DFT results

Task: estimate the r2SCAN molecular dynamics result for the oxygen recoil atom in silicon(IV) oxide (SiO2) (α-quartz structure, bonded to 2 Si, 180-atom cell at 0 K, kicked about 3° off the line of one of its bonds, towards that neighbour, 3° from pointing at a bonded neighbour, 71° from the c axis, on a line that passes 0.1 Å from the Si atom 1.6 Å ahead) (remark: not checked against measurements).
Answer: E_stored (relaxed defects, E_PKA = 51.4 eV) 18.82 eV